crystal & symmetry & theory & largest Stoner product \\
\hline
monoclinic Y2Ir2Ge & C2/c & linear response in LDA & 0.40 \\